Computed values

- tetragonal CrGa3 (P42/mnm, tetragonal), neutral Cr-site vacancy, supercell size: 32 atoms, chemical potential limit: Ga-rich: DFT-HSE06 (remark: doubtful: it includes the strain energy of another functional's geometry) E_f 1.9 eV
- tetragonal YAuGa6 (P4/mmm, tetragonal), neutral Y-on-Ga antisite (next to 5 Ga), 32-atom supercell, referenced to the pure elements: DFT-HSE06 (remark: doubtful: it includes the strain energy of another functional's geometry) E_f 0.3 eV
- infinite-layer SrCuO2 (P4/mmm, tetragonal), Bi on the Cu site, 1 out of 8: DFT-r2SCAN (remark: doubtful: the average over energy may be far from the value at the Fermi level itself, and can even change the other way) average DOS within approximately ±0.4 eV of the Fermi level 0.165 states/eV per atom
- Si2Te3 (disilicon tritelluride), Al on the Si site (4-fold site) in a sheet, 1 out of 16: DFT-HSE06 computed largest gap near EF 0.229 eV, computed highest occupied to lowest unoccupied eigenvalue gap 0.000 eV